Calculated properties

Ir thermal ALD on Ir(111) with IrH(PF3)4 as the precursor and O3 as the co-reactant, doses: 10 Pa for 2 s then 100 Pa for 10 s, with 5 s purges; a mean-field microkinetic model on r²SCAN+rVV10//rev-vdW-DF2 (worse than guessing on published processes) (remark: this model missed its lab check; saturation is unsure, as dense layers rebuild the surface; self-limited growth; growth that counts as self-limited may still rise with the dose); net Ir GPC at 400 °C: 2.6 atoms/nm²
thermal ALD of IrSi on Si-terminated IrSi(011) (axes b < a < c) from IrCl(CO)3, then SiH2I2, doses: 10 Pa for 2 s then 100 Pa for 10 s, with 5 s purges; a mean-field microkinetic model on r²SCAN+rVV10//rev-vdW-DF2 (worse than guessing on published processes) (remark: this model missed its lab check; growth from the precursor alone may be false; the model has no sink for the precursor's carbon, so any that stays limits growth; some by-products' volatility is assumed; self-limited growth, off the film's composition, with solid SiC favoured); net Ir GPC at 300 °C: 2.4 atoms/nm²; net Si GPC at 300 °C: 4.1 atoms/nm²